Computed values

Compound, Symmetry, Functional, Result
Zn3HgSeTe3, R3m, PET-MAD-S 1.6 (machine-learned potential), softest optical mode frequency at q = 0 (negative if unstable) 23.04 cm⁻¹
Ru2MoSi, P4/mmm, rev-vdW-DF2, mean density of states in a window of roughly ±0.2 eV centred on EF 0.599 states/eV per atom; average band velocity magnitude at EF 5.168 10⁵ m/s
AlLi2, Cmcm, GGA-PBEsol, formation enthalpy -0.16 eV/atom
AlZnScO4, R3m, HSE12s, calculated energy band gap 5.52 eV